Calculated properties

WAu5ZnPd in Fmm2, orthorhombic
functional: r2SCAN
remark: doubtful: the cell and its end members may not have kept one structure
energy of mixing from WAu5Pd2 and WAu5Zn2 in the Fmmm structure: -22.42 meV/atom